Calculated properties

[DFT (PBE)] orthorhombic MgSiSb2 (space group #33), (010)-oriented surface, film thickness 13.5 Å: surface energy = 0.38 J/m2
[DFT (r2SCAN)] B1 TiC, Ta_Ti, 1 of 16 replaced: density of states within about 0.4 eV of the Fermi level = 0.154 states/eV per atom